First-principles data

r2SCAN run on InGaZnO₄ (amorphous, quench rate = 270 K/ps), Zn atom (bonded to 4 O; 3.62 Å from the defect) at an O vacancy holding one H (charge +1; as H on metal; the missing O was bonded to 2 In and 2 Ga; nearest metals Ga at 1.9 Å, In at 2.2 Å, Ga at 2.6 Å, In at 2.8 Å and In at 3.5 Å) (remark: not checked against measurements; a learned potential made the glass; without the cell's charged background, about 0.2 eV higher per unit of positive charge; with the core hole its sign may differ) finished: Zn 1s XPS binding energy shift (initial-state approximation) referenced to the mean of all Zn sites in the defect-free film = -0.88 eV, change in the atom's initial-state Zn 1s binding energy on introducing the defect = -0.39 eV